Simulation summary

Q: What does hybrid DFT (HSE06) give for trigonal RuNiCu9Al (P3m1, no. 156)?
A: The near-Fermi-level density of states (DOS, window half-width ≈ 0.4 eV) is 0.358 states/eV per atom.

Q: What does r2SCAN+rVV10 give for the (100) TiAl3-type TaNi3 surface (3.6 Å film)?
A: The near-Fermi-level density of states (DOS, window half-width ≈ 0.2 eV) is 1.306 states/eV per atom.

Q: What does DFT (r2SCAN) give for trigonal Zr4Sb2AsP (P-3m1, no. 164)?
A: The computed band gap is 0.00 eV.

Task: estimate the r2SCAN+SOC result for the (001) orthorhombic Pd8Zn2As surface (Immm, no. 71) (13.2 Å film) (remark: doubtful: it includes the strain energy of another functional's geometry).
Answer: surface energy per unit area 1.42 J/m²

Q: What does hybrid DFT (HSE06) give for a Ti_Mn center in L12 MnPt3 (Pm-3m, no. 221) (1 in 8)?
A: The spin polarization near E_F is 10.58 %, the net spin magnetic moment per cell is 35.67 μ_B and the highest spin moment of any atom is 4.331 μ_B.

Task: estimate the DFT (PBEsol) result for a (100) film of YSc2Sb3 (about 8 Å thick ({110} on the underlying cubic axes)).
Answer: cell parameter a 4.191 Å, lattice parameter b 17.70 Å, average nearest-neighbour interatomic distance 2.895 Å and separation of the outermost nuclei along the surface normal 6.766 Å

Task: estimate the hybrid DFT (HSE06) result for cubic Sc3Ru3ZnGa8 (Pm-3m, no. 221) (far pair) (remark: doubtful: it includes the strain energy of another functional's geometry).
Answer: pair interaction energy E_int (negative values indicate attraction) 0.254 eV

Q: What does DFT (PBEsol) give for Au substituting for Mg in MgLaSn2 (I-42m) (1 in 8)?
A: The substitution energy is 0.10 eV.

Q: What does r2SCAN+rVV10 give for tetragonal Ca2Zn4InGa3 (P-4m2, no. 115)?
A: The near-Fermi-level density of states (DOS, window half-width ≈ 0.4 eV) is 0.312 states/eV per atom.

Q: What does HSEsol give for a sheet of monoclinic ZrMo2Se4Te2 (Cm, no. 8) (1 layer)?
A: The computed smallest direct gap is 0.577 eV.

Q: What does DFT (PBEsol) give for a Sb_Bi center in cubic Au7Bi (Fm-3m, no. 225) (1 in 4)?
A: The near-Fermi-level density of states (DOS, window half-width ≈ 0.4 eV) is 0.337 states/eV per atom.

Task: estimate the r2SCAN+D3(BJ) result for SbSe2 (P-3m1).
Answer: near-Fermi-level density of states (DOS, window half-width ≈ 0.2 eV) 0.537 states/eV per atom and average band velocity magnitude at E_F 4.745 10⁵ m/s

Task: estimate the DD-RSH-CAM result for a Cl_Se center (site 2 of 2) in orthorhombic Na2PdSe2 (Cmc2_1, no. 36) (12.5% Cl) (remark: doubtful: a missing or small moment may come from starting with too little spin, or none).
Answer: computed maximum bandgap in the neighbourhood of the Fermi energy 0.809 eV, computed energy separation between the highest filled and lowest empty states 0.000 eV, net spin magnetic moment per cell 0.000 μ_B and highest spin moment of any atom 0.000 μ_B

Q: What does r2SCAN+D3(BJ) give for the (10-10) rhombohedral ordered Hg0.5Zn0.5O surface (R-3m, no. 166) (5.5 Å film)?
A: The VBM depth below vacuum is 5.17 eV.

Q: What does TASK give for the (101) surface of Ag2CdI4 (I-42m) (17.0 Å film)?
A: The computed band gap is 3.46 eV.

Task: estimate the DFT (PBEsol) result for the (100) surface of Ta3W2Mo (P2/m) (11.2 Å film).
Answer: near-Fermi-level density of states (DOS, window half-width ≈ 0.2 eV) 0.909 states/eV per atom

Q: What does DFT (PBEsol) give for a neutral V_Y center (14-fold site) in monoclinic Y4C2Te (P2_1/m, no. 11) (28-atom cell)?
A: The near-Fermi-level density of states (DOS, window half-width ≈ 0.4 eV) is 0.461 states/eV per atom.

Q: What does DFT (PBEsol) give for monoclinic La2PdZn (P2_1/m, no. 11)?
A: The heat of formation is -0.50 eV atom⁻¹.

Q: What does DFT (PBEsol) give for tetragonal Ti3WRu2 (P4/mmm, no. 123)?
A: The atomic volume is 14.6 A^3/atom.

Task: estimate the PET-OMat-S (machine-learned potential) result for a neutral V_Cs center (site 2 of 2) in trigonal CsC (P31m, no. 157) (36-atom cell, C-rich).
Answer: E_f 1.66 eV

Task: estimate the EAM (force field) result for Ni2Cu4Al (R3m).
Answer: atomic volume 12.1 A^3/atom

Q: What does DFT (PBEsol) give for the (11-20) surface of YScCSe (R3m) (5.4 Å film)?
A: The VBM depth below vacuum is 3.55 eV.

Q: What does DFT (r2SCAN) give for a Rb_Ba center in tetragonal Ba2PdO2F2 (I4/mmm, no. 139) (1 in 10)?
A: The near-Fermi-level density of states (DOS, window half-width ≈ 0.4 eV) is 0.444 states/eV per atom.

Task: estimate the DFT (PBEsol) result for a Nb_Ti center (site 1 of 2) in rhombohedral Ti2VMoC4 (R3m, no. 160) (1 in 8) (remark: doubtful: the cells may differ in a second way, such as a distortion that only some of them made, so their differences needn't come from the stated change).
Answer: near-Fermi-level density of states (DOS, window half-width ≈ 0.4 eV) 0.359 states/eV per atom